{"formula": "amorphous In-Ga-Zn oxide (In:Ga:Zn = 3:1:2)", "case": "O atom (bonded to 2 In and 1 Ga; 2.58 Å from the defect) at an O vacancy holding two H (charge 0; as two H on metals; the missing O was bonded to 2 In, 1 Ga and 1 Zn; nearest metals In at 2.0 Å, In at 2.2 Å, Ga at 2.3 Å, Zn at 2.8 Å and Ga at 3.3 Å)", "xc": "r2SCAN meta-GGA", "remark": "not checked against measurements; a learned potential made the glass; includes a lasting rearrangement of the glass; with the core hole its sign may differ", "initial-state O 1s core-level binding energy shift relative to the O average in the defect-free film [eV]": 0.28, "O 1s binding energy shift in the initial-state approximation, relative to the same atom without the defect [eV]": 0.06}
{"formula": "one In adatom on a single-layer h-BN sheet", "xc": "DFT (PBEsol)", "remark": "the same calculation in r2SCAN+rVV10 missed its lab check on metal adatoms", "adatom adsorption energy, E_ads = E(slab+atom) − E(slab) − E(atom) [eV]": -0.219}
{"formula": "Ti diffusion along the Ir(111)/N-terminated TiN(111) coincidence interface", "case": "16:13 lattice match, 13.9° rotation, strains of 0.8% and 0.8% in TiN", "xc": "DFT (PBEsol)", "remark": "the same calculation in r2SCAN missed its lab check; an idealized interface", "Ti interstitial/interstitialcy migration energy, [-101] direction [eV]": 2.50, "Ti interstitial/interstitialcy migration energy, [1-21] direction [eV]": 2.50}
{"formula": "SiO2", "case": "recoiling Si atom, α-quartz structure, bonded to 4 O, 180-atom cell at 0 K, kicked along [-0.41 0.18 0.24 -1], 51° from pointing at a bonded neighbour, on a line that passes 1.2 Å from the O atom 1.1 Å ahead", "xc": "r2SCAN molecular dynamics", "remark": "this method missed its lab check in oxides; from the kinematics of one head-on collision with a free atom", "threshold Xe ion energy for any lasting displacement damage [eV]": 53.6, "threshold electron energy for any lasting knock-on damage [keV]": 306}